formula, functional, remark, result
Pnma PdGe(011) on R-3m PtCoO2(0001), r2SCAN+rVV10, -, work of separation (WoS) 4.08 J m-2; shortest interfacial contact distance 2.27 Å; junction contact potential -0.51 eV
Pm-3m LaPd3(111) on Fm-3m CaF2(111), r2SCAN+rVV10, this method failed a lab check: work of separation, work of separation (WoS) 0.58 J m-2
Pd(111) on Sr-ended SrSnO3(010) (orthorhombic perovskite structure), r2SCAN+rVV10, this method failed a lab check: a work of adhesion's change between two substrates, interfacial cleavage energy 1.07 J m-2; metal–substrate work of adhesion Wa (not exceeding 2σ_metal) 1.07 J m-2; Young–Dupré contact angle 116 deg
molybdenum (110)/anti-rutile-structured dititanium nitride (101) stack, r2SCAN+rVV10, -, interfacial cleavage energy 3.77 J m-2; metal–substrate work of adhesion Wa (not exceeding 2σ_metal) 3.77 J m-2; Young–Dupré contact angle 83 deg; equilibrium interfacial distance d0 1.95 Å
TiN(001) on VB(101) (CrB structure), r2SCAN+rVV10, -, interfacial cleavage energy 3.31 J m-2; metal–substrate work of adhesion Wa (not exceeding 2σ_metal) 3.31 J m-2; equilibrium interfacial distance d0 2.05 Å
SrPd₂ (111)/tetragonal lead titanate (100), r2SCAN+rVV10, this method failed a lab check: work of separation, work of separation (WoS) 1.53 J m-2
cubic lanthanum (110)/barium magnesium fluoride (010), r2SCAN+rVV10, this method failed a lab check: work of separation, work of separation (WoS) 0.76 J m-2
gadolinium tantalate (001)/rhombohedral molybdenum disulfide (0001), r2SCAN+rVV10, -, work of separation (WoS) 0.34 J m-2; shortest interfacial contact distance 2.89 Å; interface dipole (ID) 0.17 eV
I4/mmm Ba3In2O6(001) on P63/mmc GaS(0001), r2SCAN+rVV10, -, work of separation (WoS) 0.34 J m-2; shortest interfacial contact distance 3.30 Å; interface dipole (ID) -0.20 eV
pentamolybdenum trisilicide (100)/titanium carbide (100), r2SCAN+rVV10, -, work of separation (WoS) 3.11 J m-2; shortest interfacial contact distance 2.12 Å; junction contact potential -0.33 eV
I41/a BaAu2O4(110) on F-43m AlAs(110), r2SCAN+rVV10, -, work of separation (WoS) 2.54 J m-2; shortest interfacial contact distance 1.72 Å; interface dipole (ID) 0.11 eV
Cr(110) on BeAl2O4(100) (olivine structure), r2SCAN+rVV10, this method failed a lab check: a work of adhesion's change between two substrates, interfacial cleavage energy 1.85 J m-2; metal–substrate work of adhesion Wa (not exceeding 2σ_metal) 1.85 J m-2; Young–Dupré contact angle 114 deg